Task: estimate the r2SCAN+rVV10 result for the reaction [C4H9S]* + WOCl4 → Cl* + [C4H9S]WOCl3 at a full inhibitor layer of butanethiol (bound by BuSH → C4H9S* + ½ H2; 6.1 per nm²), less one molecule per cell, on clean W(110) surface (1.48 nm² cell) (remark: not checked against measurements; from a constrained structure, not a true saddle; the reference layer relaxed to a lower form; the top may be a constrained point on the way into the layer).
Answer: transition-state energy (relative to the separated reactants) -1.10 eV

Q: What does optB88-vdW//r2SCAN+rVV10 give for the reaction Ru(tmm)(CO)3 → RuC7H6O3* (in which the surface's O-H bond parts; Ru(tmm)(CO)3 = tricarbonyl(trimethylenemethane)ruthenium) on hexagonal La2O3(0001) surface with a hydroxyl density of 10.0 OH/nm² (1.20 nm² cell) (remark: r2SCAN+rVV10 missed its lab check on barriers; the slab has a lower form; the surface has many forms, and lower ones may exist)?
A: The transition-state energy (relative to the separated reactants) is -0.22 eV.

Task: estimate the rev-vdW-DF2//r2SCAN+rVV10 result for the reaction HfCl4 → HfCl3* + Cl* at a full inhibitor layer of butylamine (bound by BuNH2 → C4H10N* + ½ H2; 6.1 per nm²) on bare Cu(111) (1.48 nm² cell) (remark: not checked against measurements; an inhibitor lifts off the surface, over an unknown barrier; from a constrained structure, not a true saddle; includes a rearrangement of the surface; the inhibitors move aside, over an unknown barrier; the top may be a constrained point on the way into the layer).
Answer: transition-state energy (relative to the separated reactants) 0.69 eV and shift of the transition-state energy by the inhibitor (inhibited less uninhibited surface, each at its best site) 1.33 eV

Task: estimate the rev-vdW-DF2//r2SCAN+rVV10 result for the reaction Si-H* + MoCl5 → Si-Cl* + MoHCl4 at a full inhibitor layer of (dimethylamino)trimethylsilane (bound by SiMe3(NMe2) + H* → SiC3H9* + C2H7N; 3.4 per nm²), less one molecule per cell, on silicon (100)-(2×1) surface in which every dimer carries one OH group and one hydrogen atom (OH always on the same side of the row) (1.18 nm² cell) (remark: not checked against measurements; an unconfirmed saddle).
Answer: transition-state energy (relative to the separated reactants) 0.48 eV and shift of the transition-state energy by the inhibitor (inhibited less uninhibited surface, each at its best site) 0.73 eV

Q: What does HSE06-D3(BJ)//r2SCAN+rVV10 give for the reaction O-H* + WOCl4 → O-WOCl3* + HCl at a full inhibitor layer of aniline (bound by aniline + OH* → C6H6N* + H2O; 4.5 per nm²), less one molecule per cell, on amorphous Al2O3 with 7.2 OH per 100 Å² of surface (1.11 nm² cell) (remark: not checked against measurements; from a constrained structure, not a true saddle; one patch of a glass that a learned potential made; the slab has a lower form; the true top may be higher)?
A: The transition-state energy (relative to the separated reactants) is 1.27 eV and the shift of the transition-state energy by the inhibitor (inhibited less uninhibited surface, each at its best site) is 2.77 eV.

Q: What does ωB97M-V//r2SCAN+rVV10 give for the reaction O-H* + Hf(NMe2)4 → O-Hf(NMe2)3* + HNMe2 (Hf(NMe2)4 = tetrakis(dimethylamido)hafnium) at a full inhibitor layer of phenylphosphonic acid (bound by PhPO3H2 + OH* → PC6H5O3* + H* + H2O; 3.3 per nm²) on amorphous HfO2 with 6.7 OH per nm² (1.19 nm² cell) (remark: not checked against measurements; a lower path may exist; one patch of a glass that a learned potential made)?
A: The transition-state energy (relative to the separated reactants) is 1.44 eV, the activation barrier (from the adsorbed state) is 2.62 eV and the shift of the transition-state energy by the inhibitor (inhibited less uninhibited surface, each at its best site) is 3.57 eV.

Q: What does optB88-vdW//r2SCAN+rVV10 give for the reaction N-H* + Cu(hfac)2 → N-Cu(hfac)* + Hhfac (Cu(hfac)2 = bis(hexafluoroacetylacetonato)copper) on amorphous Si3N4 surface with 4.3 NH2 nm⁻² and 4.3 NH nm⁻² (2.33 nm² cell) (remark: r2SCAN+rVV10 missed its lab check on barriers; an unconfirmed saddle; its edge-sharing tetrahedra may be unusually reactive; one patch of a glass that a learned potential made; the saddle may be that of another motion; the slab has a lower form)?
A: The transition-state energy (relative to the separated reactants) is -0.72 eV.

Task: estimate the rev-vdW-DF2//r2SCAN+rVV10 result for the reaction MoCl5 → MoCl4* + Cl* at a full inhibitor layer of pyridine (bound by pyridine → C5H4N* + ½ H2; 5.2 per nm²), less one molecule per cell, on bare cubic TaN(100), distorted (1.54 nm² cell) (remark: not checked against measurements; its electronic state is in doubt; the ideal slab's distortion is peculiar to this cell; the top may be a constrained point on the way into the layer).
Answer: transition-state energy (relative to the separated reactants) -1.71 eV and shift of the transition-state energy by the inhibitor (inhibited less uninhibited surface, each at its best site) 4.88 eV

Task: estimate the rev-vdW-DF2//r2SCAN+rVV10 result for the reaction O-H* + SiHCl3 → O-SiHCl2* + HCl on amorphous SiO2 with 4.1 OH per 100 Å² of surface (1.45 nm² cell) (remark: r2SCAN+rVV10 missed its lab check on barriers; a lower path may exist; one patch of a glass that a learned potential made; the reference surface relaxed to a lower form; the slab has a lower form).
Answer: transition-state energy (relative to the separated reactants) 0.31 eV

Task: estimate the rev-vdW-DF2//r2SCAN+rVV10 result for the reaction Hf(NMe2)4 → C8H23HfN4* + H* (by C-H scission; Hf(NMe2)4 = tetrakis(dimethylamido)hafnium) at a full inhibitor layer of aniline (bound by aniline → C6H6N* + H*; 3.6 per nm²), less one molecule per cell, on clean (111) face of CoSi2 exposing a Si-Co-Si triple layer (1.10 nm² cell) (remark: not checked against measurements; an unconfirmed saddle).
Answer: transition-state energy (relative to the separated reactants) 0.20 eV, activation barrier (from the adsorbed state) 1.01 eV and shift of the transition-state energy by the inhibitor (inhibited less uninhibited surface, each at its best site) 2.12 eV

Q: What does HSE06-D3(BJ)//r2SCAN+rVV10 give for the reaction Ru(dmbd)(CO)3 → Ru(dmbd)(CO)2* + CO (Ru(dmbd)(CO)3 = tricarbonyl(2,3-dimethylbutadiene)ruthenium) on hydroxylated wurtzite ZnO(0001), with 5.6 bridging OH per nm² (1.08 nm² cell) (remark: r2SCAN+rVV10 missed its lab check on barriers; the polar slab has an unscreened field)?
A: The transition-state energy (relative to the separated reactants) is 0.68 eV.

Task: estimate the rev-vdW-DF2//r2SCAN+rVV10 result for the reaction [C4H7O]* + MoF6 → F* + [C4H7O]MoF5* at a full inhibitor layer of butanal (bound by butanal → C4H7O* + ½ H2; 5.9 per nm²) on clean Mo(110) surface (1.54 nm² cell) (remark: not checked against measurements; other bonds change too; the top may be a constrained point on the way into the layer).
Answer: transition-state energy (relative to the separated reactants) 0.50 eV